DFT results

## Sc2PTe2, two-dimensional crystal
N12-SX results
DOS within ~0.4 eV of EF: 0.349 states/eV per atom

## La2Zn5Sn [P21/m], Y(La) defect (15-fold site), sublattice concentration 1/8
optPBE-vdW results
remark: doubtful: it includes the strain energy of another functional's geometry
ΔE_sub: 0.1 eV